Q: What does HSE06 give for a neutral Pt vacancy defect (next to 5 Pd and 7 Pt) in Pt₄Pd₃ (#71) (35-atom supercell)?
A: The density of states within about 0.4 eV of the Fermi level is 1.172 states/eV per atom.

Task: estimate the r2SCAN result for Fe₆Al₂B (#189).
Answer: density of states within about 0.4 eV of the Fermi level 0.499 states/eV per atom, spin polarisation near the Fermi level -52.58 % and largest spin moment on one atom 2.626 μB

Q: What does SOGGA give for Al substituting for Si (site 2 of 4) in TaW4Ge2Si8 (I4/mmm) (6.25% Al)?
A: The density of states within about 0.4 eV of the Fermi level is 0.210 states/eV per atom.

Task: estimate the HSE12s result for Li substituting for Ga (5-fold site) in BaPtGa3 (C2/c) (1 in 18).
Answer: density of states within about 0.4 eV of the Fermi level 0.388 states/eV per atom

Task: estimate the PBEsol result for Co₄V₂Si₃Ge (#38) (remark: doubtful).
Answer: density of states within about 0.4 eV of the Fermi level 0.882 states/eV per atom

Q: What does vdW-DF-cx give for Br substituting for Te (next to 3 Ti) in ZrTiSe2Te2 (P3m1) (1 in 8)?
A: The density of states within about 0.4 eV of the Fermi level is 0.544 states/eV per atom.

Q: What does v2-sregTM give for In-site Zr (3-fold site) in In₃Se₄ (#166) (on 1 of 12 sublattice sites)?
A: The density of states within about 0.4 eV of the Fermi level is 0.266 states/eV per atom.

Task: estimate the r2SCAN result for RhCo₂ (#227).
Answer: density of states within about 0.4 eV of the Fermi level 0.774 states/eV per atom, spin polarisation near the Fermi level -69.75 % and largest spin moment on one atom 2.081 μB

Q: What does BLYP give for Zr-site Ti in ZrNi₃Ge₂ (#194) (on 1 of 6 sublattice sites)?
A: The density of states within about 0.4 eV of the Fermi level is 0.665 states/eV per atom.

Q: What does HSE06 give for Si substituting for As (next to 3 Mo and 1 Nb) in MoNbAs3 (C2/m) (1 in 18)?
A: The density of states within about 0.4 eV of the Fermi level is 0.326 states/eV per atom.

Task: estimate the vdW-DF-cx result for W-site Sb in WAlO₄ (#65) (on 1 of 4 sublattice sites) (remark: doubtful: the average over energy may be far from the value at the Fermi level itself, and can even change the other way).
Answer: density of states within about 0.4 eV of the Fermi level 0.235 states/eV per atom

Q: What does HISS give for neutral Rh on the Au site in Mg₂RhAu (#225) (32-atom supercell)?
A: The density of states within about 0.4 eV of the Fermi level is 0.233 states/eV per atom.

Q: What does optPBE-vdW give for a neutral Ta vacancy defect (site 1 of 2) in Ti₂CrTa₃C₆ (#12) (24-atom supercell)?
A: The density of states within about 0.4 eV of the Fermi level is 0.360 states/eV per atom, the spin polarisation near the Fermi level is 15.40 %, the net spin moment of the cell is 1.813 μB and the largest spin moment on one atom is 1.118 μB.

Q: What does PBEsol give for In substituting for Sn (5-fold site) in SrRh2Sn2 (Cmme) (1 in 12)?
A: The density of states within about 0.4 eV of the Fermi level is 0.543 states/eV per atom.

Q: What does r²SCAN+D3(BJ) give for β-MgAgSb?
A: The density of states within about 0.4 eV of the Fermi level is 0.121 states/eV per atom.

Q: What does HSE12 give for Cd substituting for Ti in Ti3Pt (Pm-3n) (8.33% Cd)?
A: The density of states within about 0.4 eV of the Fermi level is 0.609 states/eV per atom.

Q: What does r2SCAN give for Pt-site Ir (site 2 of 2) in Ni3Ti-type TiPt₃ (on 1 of 24 sublattice sites)?
A: The density of states within about 0.4 eV of the Fermi level is 0.475 states/eV per atom.

Task: estimate the MGGAC result for Sc₄AsTe₄ (#12).
Answer: density of states within about 0.4 eV of the Fermi level 0.341 states/eV per atom

Task: estimate the LDA result for Si-site Ag in Ru₂Si (#62) (on 1 of 8 sublattice sites).
Answer: density of states within about 0.4 eV of the Fermi level 0.914 states/eV per atom

Q: What does r²SCAN+SOC give for a neutral Lu vacancy defect in Ra₂LuMoO₆ (#225) (40-atom supercell)?
A: The density of states within about 0.4 eV of the Fermi level is 0.159 states/eV per atom.

Task: estimate the vdW-DF-cx result for Sn8Ge7Si (P1) (remark: doubtful).
Answer: density of states within about 0.4 eV of the Fermi level 0.136 states/eV per atom

Q: What does r²SCAN+rVV10 give for a neutral Se vacancy defect (site 3 of 4) in Ta₃ReSe₈ (#44) (24-atom supercell) (remark: doubtful: the average over energy may be far from the value at the Fermi level itself, and can even change the other way)?
A: The density of states within about 0.4 eV of the Fermi level is 0.217 states/eV per atom.

Task: estimate the HSE03 result for Zr₃CrAl₂C₂ (#156).
Answer: density of states within about 0.4 eV of the Fermi level 0.293 states/eV per atom, spin polarisation near the Fermi level -7.10 % and largest spin moment on one atom 2.525 μB

Q: What does r2SCAN give for Co₆Pd₃PtNi₆ (#42)?
A: The density of states within about 0.4 eV of the Fermi level is 0.887 states/eV per atom, the spin polarisation near the Fermi level is -70.02 %, the largest spin moment on one atom is 2.087 μB and the energy of mixing from Co3Pt2Ni3 and Co3Pd2Ni3 in the Pmmm structure is 0.828 meV/atom.

Q: What does HSE06 give for Bi-site Te (site 3 of 3) in Y₄SbBi₃ (#13) (with 16.7% tellurium)?
A: The density of states within about 0.4 eV of the Fermi level is 0.173 states/eV per atom.

Q: What does BEEF-vdW give for La3Pt3InSn2 (Amm2)?
A: The density of states within about 0.4 eV of the Fermi level is 0.477 states/eV per atom.

Q: What does PBEsol give for MgCu₂ (#194)?
A: The density of states within about 0.4 eV of the Fermi level is 0.389 states/eV per atom.

Q: What does HSE12s give for La₃Pt₂AuIn₃ (#189)?
A: The density of states within about 0.4 eV of the Fermi level is 0.526 states/eV per atom.

Task: estimate the r2SCAN result for Ru substituting for Fe in FeCoAs (P-62m) (1 in 9).
Answer: density of states within about 0.4 eV of the Fermi level 0.636 states/eV per atom, spin polarisation near the Fermi level -33.76 %, net spin moment of the cell 25.28 μB and largest spin moment on one atom 2.853 μB

Q: What does PBEsol give for vanadium-site Ti (8-fold site) in V₅W₄ (#139) (on 1 of 15 sublattice sites)?
A: The density of states within about 0.4 eV of the Fermi level is 1.039 states/eV per atom.

Q: What does BEEF-vdW give for a neutral Sr vacancy (site 2 of 2) in Sr3HfAl2O9 (P-3m1) (45-atom cell)?
A: The density of states within about 0.4 eV of the Fermi level is 0.695 states/eV per atom.

Q: What does PBEsol give for Al4GaB7P12 (Cm) (close pair) (remark: doubtful: the cell isn't fully relaxed)?
A: The density of states within about 0.4 eV of the Fermi level is 0.059 states/eV per atom and the interaction energy of the pair (negative for attraction) is -0.469 eV.